{"formula": "SrCa2Zn2Si2", "sg": "R-3m", "case": "(11-20) surface, 6.3 Å film", "xc": "r2SCAN", "electron work function [eV]": 3.45}
{"formula": "thortveitite-type Sc2Ge2O7(110) surface", "sg": "C2/m", "case": "10.3 Å thick film", "xc": "HSE06", "⟨dNN⟩ [Å]": 1.802, "film thickness measured between the outermost atomic centers [Å]": 9.485, "shortest interatomic contact [Å]": 1.725}
{"formula": "NaN3", "sg": "R-3m", "case": "(10-10) surface, 6.3 Å film", "xc": "rMS-RPBEl", "electron affinity χ [eV]": 2.08}
{"formula": "Co3Ni2Si10", "sg": "I4/mmm", "xc": "HSE06", "density of states within about 0.4 eV of the Fermi energy [states/eV per atom]": 0.161}
{"formula": "Hf3Ge2", "sg": "P4/mbm", "case": "La replacing Hf (La_Hf) (4-fold site), on 1 of 18 sublattice sites", "xc": "PBEsol", "density of states within about 0.4 eV of the Fermi energy [states/eV per atom]": 0.636}
{"formula": "Mg3CdF8", "sg": "Cmmm", "case": "neutral F vacancy defect (Vac_F) (next to 3 Mg), 24 atoms/cell", "xc": "PBEsol", "calculated widest DOS gap near the Fermi level EF [eV]": 4.341, "calculated HOMO-LUMO energy gap ΔEHL [eV]": 0.000}
{"formula": "Hg7Se2Te5", "sg": "Cm", "case": "neutral Se vacancy defect (Vac_Se) (site 1 of 2), 42 atoms/cell", "xc": "HSE06", "calculated HOMO-LUMO energy gap ΔEHL [eV]": 0.082}
{"formula": "PtSeTe", "sg": "P3m1", "xc": "optB88-vdW", "density of states within about 0.4 eV of the Fermi energy [states/eV per atom]": 0.379}
{"formula": "Ti3MoRu2(101) surface", "sg": "P4/mmm", "case": "11.6 Å thick film", "xc": "BLYP", "electron work function [eV]": 2.96}
{"formula": "Zr3N2(100) surface", "sg": "Immm", "case": "9.8 Å thick film", "xc": "TM", "calculated band gap Eg [eV]": 0.00}
{"formula": "La3Ga4Cl", "sg": "I4/mcm", "case": "S replacing Cl (S_Cl), on 1 of 4 sublattice sites", "xc": "HSE06", "energy of substitution [eV]": -0.85}
{"formula": "Ag2Cu2Pd", "sg": "Amm2", "xc": "SevenNet-0 (machine-learned potential)", "atomic volume [Å3/atom]": 15.0}
{"formula": "Zr4AlN3", "sg": "P63/mmc", "case": "neutral Al-on-N antisite (site 2 of 2), 48-atom cell, from the pure elements", "xc": "PBEsol", "formation energy E_f [eV]": 7.18}
{"formula": "Zn3Ta2O8", "sg": "C2/c", "case": "Co substituting for Zn (site 1 of 2), 1 in 6", "xc": "PBEsol+SOC", "total spin magnetic moment of the cell [μ_B]": 2.996, "largest on-site spin moment [μ_B]": 2.497, "maximum absolute site-resolved orbital moment m_orb [μ_B]": 0.181}
{"formula": "Sr2MgAu4Si3", "sg": "P-4m2", "case": "neutral Au interstitial, 40-atom cell, from the pure elements", "xc": "PBEsol", "formation energy E_f [eV]": 1.37}
{"formula": "Y2Cu2Ga", "sg": "Cmmm", "case": "(100) surface, 8.1 Å film", "xc": "PBEsol", "electron work function [eV]": 3.53}